1. a-SiO<sub>2</sub> with a surface OH coverage of 4.1 per nm², reaction O-H* + Mo(cht)(CO)3 → O-Mo(CO)3(cht·H)* (Mo(cht)(CO)3 = tricarbonyl(cycloheptatriene)molybdenum) at a full inhibitor layer of acetic acid (bound by AcOH + OH* → C2H3O2* + H2O; 3.4 per nm²), 1.45 nm² surface unit cell, gas-phase pressure of 10 Pa: transition-state theory on r²SCAN+rVV10 (remark: not checked against measurements; one patch of a glass that a learned potential made; the product can fall back, so it assumes a further step that takes 1 s; the slab has a lower form; with estimated vibrations) log10 of the net rate per site in s⁻¹, ignoring competing reactions (150 °C) -24.1, log10 of the net rate per site in s⁻¹, ignoring competing reactions (250 °C) -22.2, log10 of the net rate per site in s⁻¹, ignoring competing reactions (350 °C) -20.9